Simulation summary

compound, system, theory, mean nearest-neighbour distance [Å], thickness t measured between outermost atomic centres [Å], distance from a substituent to the closest unsubstituted atom of the slab [Å]
CaPtZn3, "(110) film, about 10 Å thick ({112} on the underlying tetragonal axes), with La for the outermost Ca", DFT-PBEsol, 2.572, 7.753, 2.983